crystal & space group & case & functional & remark & isotropic hyperfine interaction with the ²⁹Si nucleus [MHz] & anisotropic HF interaction constant b for ²⁹Si (defined by A∥ = a + 2b) [MHz] \\
\hline
diamond cubic Si & No. 227 & interstitial Co atom paired with a Zn substitutional ($\mathrm{Co_{i}}$–$\mathrm{Zn_{Si}}$), charge 0, spin 1/2, about Cs symmetry, nucleus: Si with 4 Si at 2.34 to 2.36 Å, 4.8 Å from the atom with the most spin & r2SCAN on HSE06 geometries & the ground state is unsure; may be spin-contaminated; the isotropic part lacks core polarization & 19.8 & 4.39 \\
3C-SiC & F-43m & Rh on Si's site, 3C polytype, charge 0, spin 1/2, about C3v symmetry, nucleus: Si with 4 C at 1.86 to 1.89 Å, 3.12 Å from the atom with the most spin, mean of 3 alike & HSE06 & the isotropic part lacks core polarization & -14.4 & -1.35 \\